compound, symmetry, case, theory, result
orthorhombic HfSi8Ti2V, C222, -, LAK, density of states within about 0.4 eV of the Fermi level 0.269 states/eV per atom
hexagonal SiTa2V3, P6_3/mmc, "biaxial ε∥ = +4.5%, (0001) plane", PBE, "density of states within about 0.4 eV of the Fermi level 1.073 states/eV per atom; energy relative to the unstrained cell 42.94 meV/atom; mean in-plane stress, positive in tension 9.303 GPa"
gamma′-Fe4N, Pm-3m, spin polarisation off, PBEsol, density of states within about 0.4 eV of the Fermi level 2.106 states/eV per atom
hexagonal CuMgS2, P-6m2, -, PBE+D3(BJ), density of states within about 0.4 eV of the Fermi level 0.465 states/eV per atom